Simulation summary

r²SCAN predicts that a (110) film of Fe4PtNi (about 8 Å thick (on the ordered crystal's own axes)) has a density of states within about 0.2 eV of the Fermi level of 0.775 states/eV per atom, a spin polarisation near the Fermi level of -62.17 % and a largest spin moment on one atom of 3.224 μB.

PBEsol+DMFT gives substitutional Br on the O site (2-fold site) in monoclinic ZnMoO4 (1 in every 16 substituted) a largest lasting moment of a d shell in the paramagnet of 0.880 μB and a largest instantaneous moment of a d shell of 1.666 μB.

HSE06 predicts that the (110) face of NbCo4Al5 (P4/mmm, no. 123) (8.0 Å slab) (remark: doubtful: it includes the strain energy of another functional's geometry) has a surface energy of 2.39 J/m².

SevenNet-l3i5 (machine-learned potential) predicts that Ta4Hf3VC6 (P1, no. 1) has a transverse speed of sound in a polycrystal of 2.846 km/s and an elastic Debye temperature of 403.6 K.